First-principles data

Crystal	Space group	Case	Functional	Result
cubic WSeBr	#216	H$_\text{i}$ center	r²SCAN+rVV10, against HSE06's band edges	donor transition level below the conduction band minimum 1.13 eV; acceptor level above the VBM 0.84 eV; energy separation between the deepest defect level and the nearest band edge 0.84 eV
LiSr2NI2	P-3m1	Te on I's site	r²SCAN+rVV10, against HSE06's band edges	donor transition level below the conduction band minimum 2.34 eV; acceptor level above the VBM 0.71 eV; energy separation between the deepest defect level and the nearest band edge 0.71 eV
Lu2Te3	R-3	interstitial H	r²SCAN, against HSE06's band edges	donor transition level below the conduction band minimum 1.01 eV; acceptor level above the VBM 0.59 eV; energy separation between the deepest defect level and the nearest band edge 0.59 eV
calcite-type GaBO3	R-3c	Si on Ga's site	r²SCAN, against HSE06's band edges	donor transition level below the conduction band minimum 0.52 eV; energy separation between the deepest defect level and the nearest band edge 0.52 eV
tetragonal AlNaPo$_2$	#140	H$_\text{i}$ center	r²SCAN+rVV10, against HSE06's band edges	donor transition level below the conduction band minimum 0.53 eV; acceptor level of interstitial hydrogen above the valence-band maximum 0.91 eV; energy separation between the deepest defect level and the nearest band edge 0.53 eV
trigonal MgLi$_2$S$_2$	#164	Li$_\text{Mg}$ center	r²SCAN+rVV10, against HSE06's band edges	donor transition level below the conduction band minimum 4.64 eV; acceptor level above the VBM 0.47 eV; energy separation between the deepest defect level and the nearest band edge 0.47 eV
K2Cd2O3	P21/c	N on O's site	r²SCAN, against HSE06's band edges	donor transition level below the conduction band minimum 1.35 eV; acceptor level above the VBM 1.67 eV; energy separation between the deepest defect level and the nearest band edge 0.58 eV
rhombohedral AlInO$_3$	#161	N$_\text{O}$ center	r²SCAN, against HSE06's band edges	donor transition level below the conduction band minimum 2.95 eV; dopant acceptor level above the valence band maximum 2.38 eV; energy separation between the deepest defect level and the nearest band edge 1.74 eV
trigonal ThPbI$_6$	#163	H$_\text{i}$ center	r²SCAN+rVV10, against HSE06's band edges	donor transition level below the conduction band minimum 1.28 eV; acceptor level of interstitial hydrogen above the valence-band maximum 1.66 eV; energy separation between the deepest defect level and the nearest band edge 1.28 eV
orthorhombic NbCu$_2$CsTe$_4$	#28	H$_\text{i}$ center	r²SCAN+rVV10, against HSE06's band edges	donor transition level below the conduction band minimum 1.08 eV; acceptor level above the VBM 1.04 eV; energy separation between the deepest defect level and the nearest band edge 0.59 eV
antifluorite sodium polonide	-	H$_\text{i}$ center	r²SCAN+rVV10, against HSE06's band edges	donor transition level below the conduction band minimum 0.51 eV; acceptor level of interstitial hydrogen above the valence-band maximum 1.48 eV; energy separation between the deepest defect level and the nearest band edge 0.51 eV
trigonal Zn$_2$SrAs$_2$	#164	H$_\text{i}$ center	r²SCAN, against HSE06's band edges	donor transition level below the conduction band minimum 0.73 eV; acceptor level of interstitial hydrogen above the valence-band maximum 0.41 eV; energy separation between the deepest defect level and the nearest band edge 0.41 eV
Li4SiTeS3	Pnma	P on S's site	r²SCAN, against HSE06's band edges	donor transition level below the conduction band minimum 2.18 eV; acceptor level above the VBM 1.34 eV; energy separation between the deepest defect level and the nearest band edge 1.34 eV
orthorhombic caesium metaarsenite (CsAsO$_2$)	#57	Ge$_\text{As}$ center	r²SCAN, against HSE06's band edges	donor transition level below the conduction band minimum 3.94 eV; acceptor level above the VBM 2.20 eV; energy separation between the deepest defect level and the nearest band edge 2.20 eV; classical barrier for nonradiative carrier capture 0.59 eV
orthorhombic sodium tetrachloromercurate(II) (Na$_2$HgCl$_4$)	#55	S$_\text{Cl}$ center	r²SCAN+rVV10, against HSE06's band edges	donor transition level below the conduction band minimum 2.37 eV; dopant acceptor level above the valence band maximum 1.30 eV; energy separation between the deepest defect level and the nearest band edge 1.30 eV
chalcopyrite MgSiAs2	I-42d	Se on As's site	r²SCAN, against HSE06's band edges	donor transition level below the conduction band minimum 0.33 eV; acceptor level above the VBM 1.48 eV; energy separation between the deepest defect level and the nearest band edge 0.33 eV